{"compound": "amorphous SiO2 with 4.1 OH per nm²", "system": "tris(acetylacetonato)iridium adsorbed on a full inhibitor layer of (dimethylamino)trimethylsilane (bound by SiMe3(NMe2) + H* → SiC3H9* + C2H7N; 2.8 per nm²), less one molecule per cell,, 1.45 nm² cell", "method": "transition-state theory on ωB97M-V//r²SCAN+rVV10", "remark": "not checked against measurements; one patch of a glass that a learned potential made; the slab has a lower form; with estimated vibrations", "Arrhenius activation energy of molecular desorption at 250 °C [eV]": 0.81, "base-10 logarithm of the rate constant for desorption of the intact molecule in s⁻¹ at 150 °C": 9.2, "base-10 logarithm of the rate constant for desorption of the intact molecule in s⁻¹ at 250 °C": 11.0, "base-10 logarithm of the rate constant for desorption of the intact molecule in s⁻¹ at 350 °C": 12.3}
{"compound": "a-Si3N4 with an areal density of 4.3 per nm² for NH2 and 4.3 per nm² for NH", "system": "tricarbonyl(trimethylenemethane)ruthenium adsorbed on a full inhibitor layer of trichloro(propyl)silane (bound by Si(nPr)Cl3 + H* → SiC3H7Cl2* + HCl; 2.6 per nm²), surface cell area 1.16 nm²", "method": "transition-state theory on HSE06-D3(BJ)//r²SCAN+rVV10", "remark": "not checked against measurements; one patch of a glass that a learned potential made; the slab has a lower form; with estimated vibrations", "Arrhenius activation energy of molecular desorption at 250 °C [eV]": 0.53, "base-10 logarithm of the rate constant for desorption of the intact molecule in s⁻¹ at 150 °C": 11.2, "base-10 logarithm of the rate constant for desorption of the intact molecule in s⁻¹ at 250 °C": 12.5}
{"compound": "a-Al2O3 with a surface OH coverage of 7.2 per nm²", "system": "TiCl4 adsorbed, surface cell area 1.11 nm²", "method": "transition-state theory on r²SCAN+rVV10", "remark": "not checked against measurements; one patch of a glass that a learned potential made; the slab has a lower form", "Arrhenius activation energy of molecular desorption at 250 °C [eV]": 1.48, "log10(A_des / s⁻¹) for molecular desorption at 250 °C": 17.8, "base-10 logarithm of the rate constant for desorption of the intact molecule in s⁻¹ at 150 °C": 0.1, "base-10 logarithm of the rate constant for desorption of the intact molecule in s⁻¹ at 250 °C": 3.5, "base-10 logarithm of the rate constant for desorption of the intact molecule in s⁻¹ at 350 °C": 5.8, "base-10 logarithm of the rate constant for desorption of the intact molecule in s⁻¹ at 450 °C": 7.4}
{"compound": "bare (110) face of tungsten", "system": "(cyclopentadienyl)tris(dimethylamido)hafnium adsorbed on a full inhibitor layer of isopropanol (bound by iPrOH → C3H7O* + ½ H2; 4.0 per nm²), surface cell area 1.48 nm²", "method": "transition-state theory on r²SCAN+rVV10", "remark": "not checked against measurements; with estimated vibrations", "Arrhenius activation energy of molecular desorption at 250 °C [eV]": 0.68, "log10(A_des / s⁻¹) for molecular desorption at 250 °C": 19.1, "base-10 logarithm of the rate constant for desorption of the intact molecule in s⁻¹ at 150 °C": 11.0, "base-10 logarithm of the rate constant for desorption of the intact molecule in s⁻¹ at 250 °C": 12.6}
{"compound": "bare (110) face of molybdenum", "system": "MoCl5 adsorbed on a full inhibitor layer of 2,2,6,6-tetramethyl-3,5-heptanedione (enol) (bound by Hthd → C11H19O2* + ½ H2; 1.3 per nm²), less one molecule per cell,, surface cell area 1.54 nm²", "method": "transition-state theory on rev-vdW-DF2//r²SCAN+rVV10", "remark": "not checked against measurements; its electronic state is in doubt; with estimated vibrations", "Arrhenius activation energy of molecular desorption at 400 °C [eV]": 6.59, "base-10 logarithm of the rate constant for desorption of the intact molecule in s⁻¹ at 250 °C": -45.4, "base-10 logarithm of the rate constant for desorption of the intact molecule in s⁻¹ at 400 °C": -31.3, "base-10 logarithm of the rate constant for desorption of the intact molecule in s⁻¹ at 550 °C": -22.3}